First-principles data

| crystal | case | method | remark | stable charge across the gap of amorphous InGa3Zn2O8 [e] |
|---|---|---|---|---|
| V_O with 2 added F near the a-HfO2/a-InGa3Zn2O8 interface | 1.4 Å into the amorphous InGa3Zn2O8 from interface 1 | r²SCAN | one site in one model; shallow levels aren't counted | 0.00 |